Computed values

Calculations on rhombohedral In2BaP2 [R-3m, #166] with DFT-r2SCAN yield a volumetric mass density of 5.059 g cm⁻³, a ⟨dNN⟩ of 2.772 Å, a cell length a of 4.204 Å, a c-axis lattice parameter of 27.59 Å and a mean Ba-site bond distance (CN = 6) of 3.221 Å.
Calculations on tetragonal Ge2Sn [I-4m2, #119] with DFT-r2SCAN yield a volumetric mass density of 5.457 g cm⁻³, a ⟨dNN⟩ of 2.572 Å, a cell length a of 4.227 Å, a c-axis lattice parameter of 17.98 Å and a mean Sn-site bond distance (CN = 4) of 2.630 Å.
Calculations on monoclinic Ag2B2Te2SSe [C2, #5] with DFT-HSE06 yield a volumetric mass density of 6.083 g cm⁻³, a ⟨dNN⟩ of 2.219 Å, a cell length a of 10.82 Å, a unit-cell edge length b of 6.235 Å, a c-axis lattice parameter of 5.628 Å and a conventional unit-cell parameter β of 119.7 °.
Calculations on monoclinic Zn2AcPAs3N [Cm, #8] with DFT-r2SCAN yield a volumetric mass density of 6.169 g cm⁻³, a ⟨dNN⟩ of 2.124 Å, a cell length a of 8.739 Å, a unit-cell edge length b of 8.887 Å, a c-axis lattice parameter of 5.853 Å and a conventional unit-cell parameter β of 132.0 °.
Calculations on rhombohedral ordered In0.2Ga0.8Sb [R3m, #160] with DFT-r2SCAN yield a volumetric mass density of 5.532 g cm⁻³, a ⟨dNN⟩ of 2.669 Å, a cell length a of 4.398 Å, a c-axis lattice parameter of 53.90 Å and a mean Sb-site bond distance (CN = 4) of 2.695 Å.
With DFT-r2SCAN, we obtain for trigonal AlRuW [P3112, #151] a volumetric mass density of 11.86 g cm⁻³, a ⟨dNN⟩ of 2.675 Å, a cell length a of 4.731 Å, a c-axis lattice parameter of 6.759 Å and a mean Ru-site bond distance (CN = 12) of 2.741 Å.
With DFT-HSE06, we obtain for monoclinic Zn4SbPN6 [Cm, #8] a volumetric mass density of 5.893 g cm⁻³, a ⟨dNN⟩ of 1.839 Å, a cell length a of 5.620 Å, a unit-cell edge length b of 9.669 Å, a c-axis lattice parameter of 5.168 Å and a conventional unit-cell parameter β of 90.38 °.
With DFT-r2SCAN, we obtain for tetragonal Na4H3F [I4/mmm, #139] a volumetric mass density of 1.785 g cm⁻³, a ⟨dNN⟩ of 2.345 Å, a cell length a of 4.726 Å, a c-axis lattice parameter of 9.493 Å and a mean Na-site bond distance (CN = 6) of 2.367 Å.